Computed values

Within PBE+D3(BJ), a free-standing 2D crystal of HfTiSe2Te2 [P2/m] (number of layers: 1) is found to have a WF of 4.90 eV.
Within DFT-PBE, CoAuSi2 [Pmn21] is found to have an electronic density of states near the Fermi level (within about 0.2 eV) of 0.351 states/eV per atom.
Within BKS (force field), the (001) facet of stishovite (SiO2) [P42/mnm] (t_film = 5.4 Å) is found to have a surface energy σ of 2.86 J m⁻². As measured, SiO2 (phase not stated) has a mean surface energy of 0.287 J/m².
Cu2ScGaO4 [P-3m1] was studied in WC, where its calculated largest gap near E_F equals 0.981 eV and its calculated E_gap (HOMO-LUMO) equals 0.981 eV.
SnBiSbTe4 [R3m] was studied in r2SCAN+rVV10, where its effective mass of electrons equals 0.15 m_e.
Within WC, a (001)-oriented slab of Sn (thickness of about 9 Å, with substitution of the outermost Sn by As) is found to have an electronic density of states near the Fermi level (within about 0.2 eV) of 0.632 states/eV per atom.
A neutral Ga-on-Al antisite (site 2 of 6) in GaAl6As7 [Cm] (42-atom cell) was studied in HSE06@PBE, where its calculated E_gap (HOMO-LUMO) equals 1.899 eV.
L12 Fe3Ni was studied in DFT-PBEsol, where its unit cell dimension a equals 3.485 angstrom.